Crystal & Space group & System & Theory & Calculated bandgap [eV] \\
\hline
MoReSe₆Ta & Cm & two-dimensional crystal, number of layers: 2 & r²SCAN+D3(BJ) & 0.9 \\